Computed values

DFT-r2SCAN run on Rh5PdSn3 (space group P63/mcm) finished: density of states at the Fermi level = 0.85 per eV per atom
DFT-r2SCAN run on NiPd8Al2 (space group Immm) finished: atomic volume = 14.7 Å3/atom
DFT-r2SCAN run on Pt2Cu3Zn6 (space group P1) finished: 400–700 nm absorption cross section per volume of a sphere in water in the small-particle limit = 21 μm²/μm³, 700–1350 nm absorption cross section per volume of a sphere in water in the small-particle limit = 2.7 μm²/μm³
DFT-r2SCAN run on LaIrGa2Al4 (space group P4/mmm) finished: heat of formation = -0.75 eV/atom
DFT-HSE06 run on C28H28Br2N2O12 (space group P-1) finished: calculated band gap Eg = 3.08 eV
DFT-r2SCAN run on ZnGa3 (space group P4/mmm) finished: reflectivity at 450 nm = 90 %, reflectivity at 550 nm = 88 %, reflectivity at 633 nm = 89 %, reflectivity at 650 nm = 89 %
DFT-r2SCAN run on BaFeIrAs2 (space group I-4m2) finished: mean net atomic charge of Ba from Bader analysis = 1.31 e, mean net atomic charge of Fe from Bader analysis = 0.65 e, mean net atomic charge of Ir from Bader analysis = -0.67 e, mean net atomic charge of As from Bader analysis = -0.64 e
DFT-r2SCAN run on Sr2Zn3In (space group Cm) finished: lightness in the CIE L*a*b* color space = 83, a* value = -2, b* coordinate in CIELAB colour space = 10, chroma C* = 10
DFT-r2SCAN run on CsLu2F7 (space group Cmmm) finished: hole effective mass along the a axis = 4.4 m0, hole mass parallel to the c-axis = 7.2 m0, hole effective mass along b = 8.4 m0
DFT-r2SCAN run on MgAg3Ga2 (space group Cmmm) finished: Im ε_inter at ħω = 0.5 eV = 61, Im ε_inter at ħω = 0.75 eV = 45, Im ε_inter at ħω = 1 eV = 34, Im ε_inter at ħω = 1.25 eV = 23, Im ε_inter at ħω = 1.5 eV = 25, Im ε_inter at ħω = 2 eV = 17
DFT-r2SCAN run on Mn6Ga2C (space group P4/mmm) finished: 400–700 nm absorption cross section per volume of a sphere in water in the small-particle limit = 14 μm²/μm³, 700–1350 nm absorption cross section per volume of a sphere in water in the small-particle limit = 5.3 μm²/μm³
DFT-r2SCAN run on Sr3Zn4Si4 (space group Immm) (remark: metallic, and in good metals electrons carry most of the heat) finished: B/G = 1.31, longitudinal wave velocity = 5.29 km/s, transverse elastic wave velocity vt = 3.25 km/s, mean acoustic wave velocity = 3.59 km/s, ΘD = 385 K, minimum lattice thermal conductivity κ_min = 0.85 W/m-K
r2SCAN+rVV10 run on Ni2GaTe3 (space group P-3m1) finished: reflectivity at 450 nm = 52 %, reflectivity at 550 nm = 60 %, reflectivity at 633 nm = 64 %, reflectivity at 650 nm = 64 %
DFT-r2SCAN run on MgB4 (space group Pnma) finished: bulk modulus = 165 GPa
DFT-r2SCAN run on MoZnGa2 (space group I4/mmm) finished: occupation n_4d per Mo atom = 5.8, occupied Mo 4d band center relative to the Fermi level = -2.25 eV, occupation n_3d per Zn atom = 9.9, occupied Zn 3d band center relative to the Fermi level = -7.67 eV, occupation n_4s per Ga atom = 1.0, occupied Ga 4s band center relative to the Fermi level = -7.29 eV
r2SCAN+rVV10 run on C6H11NO3S (space group C2) finished: dNN(H–O) = 0.99 Å, dNN(H–N) = 1.03 Å, dNN(C–H) = 1.09 Å, dNN(C–O) = 1.23 Å, dNN(C–S) = 1.81 Å